Calculated properties

We ran r2SCAN on an Ag/Ge(001) Schottky junction and found that its interface energy is 0.859 J/m².
We ran r2SCAN on a Ni/Si(001) Schottky junction and found that its interface energy is -1.03 J/m².